Simulation summary

## Sn4In2PdSr2 in I4/mmm, #139
LDA results
density of states within about 0.4 eV of the Fermi level: 0.491 states/eV per atom

## 6H-barium ruthenium trioxide in P63/mmc, #194, Sb_Ru center (site 2 of 2), site fraction 1/6
r2SCAN results
density of states within about 0.4 eV of the Fermi level: 0.595 states/eV per atom

## ZrPt6Zn5 in C2/m, neutral Zn vacancy (site 3 of 3), 36-atom cell
HSE06 results
remark: doubtful
density of states within about 0.4 eV of the Fermi level: 0.210 states/eV per atom

## GaAg3Y4 in R-3m, #166
r2SCAN results
density of states within about 0.4 eV of the Fermi level: 0.711 states/eV per atom

## CaCo3B2 in P6/mmm, neutral Co vacancy, 36-atom cell
HSE06 results
density of states within about 0.4 eV of the Fermi level: 0.182 states/eV per atom

## Ag3Ba5 in Fmmm, #69, He_i^0 center, supercell of 32 atoms
HSE06 results
density of states within about 0.4 eV of the Fermi level: 0.779 states/eV per atom

## Al4Cu3AgTi4 in Amm2, #38
r2SCAN+D3(BJ) results
density of states within about 0.4 eV of the Fermi level: 0.509 states/eV per atom
spin polarisation near the Fermi level: -1.79 %
largest spin moment on one atom: 1.192 μB

## InNiRhZr in F-43m, #216, V_Zr^0 center, supercell of 32 atoms
HSE06 results
density of states within about 0.4 eV of the Fermi level: 0.604 states/eV per atom